r2SCAN on HSE06 geometries predicts that W on Ga's site in beta-Ga2O3 [C2/m] (charge +1, spin 1, on the Ga site with 6 O at a mean 2.00 Å, about C1 symmetry, nucleus: Ga with 4 O at 1.82 to 1.87 Å, 3.36 Å from the atom with the most spin) (remark: the isotropic part lacks core polarization; in a test radical the isotropic part was over 25% off the all-electron value) has an isotropic ⁶⁹Ga hyperfine coupling a of 46.7 MHz and an axial ⁶⁹Ga hyperfine coupling b (A∥ = a + 2b) of 1.68 MHz.

DD-PBE0 on HSE06 geometries gives a manganese-for-gallium substitution next to the hydrogen interstitial in wurtzite gallium nitride (charge +1, spin 2, about Cs symmetry, nucleus: Ga with 4 N at 1.91 to 1.99 Å and 1 Mn at 2.72 Å, 2.72 Å from the atom with the most spin, mean of 2 alike) (remark: the isotropic part lacks core polarization) an isotropic ⁶⁹Ga hyperfine coupling a of 8.55 MHz and an axial ⁶⁹Ga hyperfine coupling b (A∥ = a + 2b) of 1.02 MHz.